First-principles data

Cs3In4Ga4Sn (I-4m2)
functional: DFT (r2SCAN)
density: 5.34 g/cm³
formation energy with respect to competing phases: 91 meV atom⁻¹
cohesive energy E_c: 2.36 eV atom⁻¹
density of states at the Fermi level: 0.43 per eV per atom

Pt1 Zr3 (#223)
functional: DFT (LDA)
density: 10.22 g/cm³
density of states at the Fermi level: 1.20 per eV per atom